Calculated properties

crystal; symmetry; theory; result
C13H20BrNO2; P-1; r2SCAN+SOC; "spin-orbit-induced spin splitting in the valence band 0.00 meV; k-linear spin-splitting coefficient of the valence band 0.00 eV Å; spin-splitting energy ΔE (CB) 0.00 meV; conduction band spin splitting parameter αc 0.00 eV Å"
barium telluride Ba2Te3; #2; r2SCAN+SOC; "spin-orbit-induced spin splitting in the valence band 0.00 meV; k-linear spin-splitting coefficient of the valence band 0.00 eV Å; spin-splitting energy ΔE (CB) 0.00 meV; conduction band spin splitting parameter αc 0.00 eV Å"
RbAuO2; Cmcm; r2SCAN+SOC; "spin-orbit-induced spin splitting in the valence band 0.00 meV; k-linear spin-splitting coefficient of the valence band 0.00 eV Å; spin-splitting energy ΔE (CB) 0.00 meV; conduction band spin splitting parameter αc 0.00 eV Å"
indium fluoride InF; #39; r2SCAN+SOC; "spin-orbit-induced spin splitting in the valence band 0.00 meV; k-linear spin-splitting coefficient of the valence band 0.10 eV Å; spin-splitting energy ΔE (CB) 25 meV"